Calculated properties

DFT-r2SCAN gives chalcomenite (CuSeO3·2H2O) an rms displacement u_rms of Se along [100] at T = 298 K of 0.095 Å, a u_rms(Se) along b at 298 K of 0.091 Å, a square root of the c-axis mean-square displacement (MSD) of Se at 298 K of 0.105 Å, an rms displacement u_rms of O along [100] at T = 298 K of 0.121 Å, a u_rms(O) along b at 298 K of 0.123 Å and a square root of the c-axis mean-square displacement (MSD) of O at 298 K of 0.137 Å.